DFT results

clean W(110), surface W atom (bonded to H and 10 W, and to Al of the adsorbate; level with the adsorbate-free surface's top heavy atom) beside the adsorbed product of the step AlHMe2 → AlMe2* + H*, surface coverage 0.88 nm⁻²; r2SCAN ΔSCF on r2SCAN+rVV10 geometries (remark: its lab check passed, but had no case like this; the product may have lower forms); E_B(W 4f7/2) (E_F = 0, calibrated to one experimental line) 31.25 eV; W 4f7/2 CLS relative to the substrate component -0.14 eV; W 4f7/2 BE shift from the substrate line (initial-state part only) 0.06 eV; final-state (screening) contribution to the W 4f7/2 binding energy shift from the substrate line -0.20 eV